HSE06 run on SrPdZnGa in R3m, neutral Pd vacancy (VPd), cell size N_atoms = 32 finished: DOS within ~0.4 eV of EF = 0.396 states/eV per atom